Al₃Na₇O₈ [P-1], neutral aluminum vacancy (V_Al) (site 3 of 3), 36-atom cell, μi = μi(pure element) | MACE-MPA-0+D3(BJ) (machine-learned potential) | formation enthalpy: 10.96 eV